{"formula": "clean W(110)", "case": "one impact of a neutral 25 eV F atom, at normal incidence, aiming point 0.1 Å from the highest W atom, line of incidence 0.10 Å from surface W and 1.48 Å from W at a depth of 2.1 Å, substrate at 0 K, depths relative to the highest substrate atom, positive into the substrate", "xc": "r2SCAN molecular dynamics", "remark": "the pseudopotentials make the closest collision's repulsion too high; one trajectory, not a mean", "kinetic energy (KE) of the bombarding particle after 0.5 fs [eV]": 26.87, "kinetic energy (KE) of the bombarding particle after 4.3 fs [eV]": 28.30, "kinetic energy (KE) of the bombarding particle after 8 fs [eV]": 29.33, "kinetic energy (KE) of the bombarding particle after 12.7 fs [eV]": 2.33, "kinetic energy (KE) of the bombarding particle after 13.4 fs [eV]": 0.16, "kinetic energy (KE) of the bombarding particle after 18.9 fs [eV]": 21.23}
{"formula": "Si(100)-(2×1) with Cl-saturated dimers (1 Cl on each dimer Si)", "case": "one impact of a neutral 50 eV Ar atom, incident along the normal, on a line that passes 0.51 Å from Cl 1.9 Å above the top and 0.27 Å from Si at the top, slab at 0 K, depths below the host's highest atom, negative above it", "xc": "r2SCAN molecular dynamics", "remark": "one trajectory, not a mean", "kinetic energy (KE) of the bombarding particle after 0.8 fs [eV]": 50.01, "kinetic energy (KE) of the bombarding particle after 5 fs [eV]": 49.93, "kinetic energy (KE) of the bombarding particle after 9.2 fs [eV]": 48.85, "kinetic energy (KE) of the bombarding particle after 13.5 fs [eV]": 41.97, "kinetic energy (KE) of the bombarding particle after 18.7 fs [eV]": 19.02, "kinetic energy (KE) of the bombarding particle after 27.9 fs [eV]": 9.47}
{"formula": "clean Pt(111)", "case": "one impact of a neutral 6.8 eV Xe atom, incidence angle 45° from the surface normal, impact parameters 1.61 and 0.84 Å to two top-layer Pt atoms, slab at 0 K, depth measured from the topmost host atom, positive inward", "xc": "r2SCAN molecular dynamics", "remark": "one trajectory, not a mean", "kinetic energy (KE) of the bombarding particle after 135.5 fs [eV]": 4.15, "kinetic energy (KE) of the bombarding particle after 186.9 fs [eV]": 4.61, "kinetic energy (KE) of the bombarding particle after 236.4 fs [eV]": 4.74, "kinetic energy (KE) of the bombarding particle after 310.3 fs [eV]": 4.72, "kinetic energy (KE) of the bombarding particle after 359.8 fs [eV]": 4.67}
{"formula": "clean monoclinic HfO2(-111) surface", "case": "one impact of a neutral 25 eV Ar atom, incident along the normal, aimed at a point 0.1 Å from the highest Hf atom, on a line that passes 1.69 Å from O at the top and 0.10 Å from Hf 0.9 Å below the top, slab at 0 K, depths below the host's highest atom, negative above it", "xc": "r2SCAN molecular dynamics", "remark": "one trajectory, not a mean", "kinetic energy (KE) of the bombarding particle after 1.2 fs [eV]": 25.02, "kinetic energy (KE) of the bombarding particle after 7.1 fs [eV]": 25.04, "kinetic energy (KE) of the bombarding particle after 13 fs [eV]": 24.95, "kinetic energy (KE) of the bombarding particle after 19 fs [eV]": 24.02, "kinetic energy (KE) of the bombarding particle after 25.2 fs [eV]": 16.48, "kinetic energy (KE) of the bombarding particle after 31.1 fs [eV]": 0.38}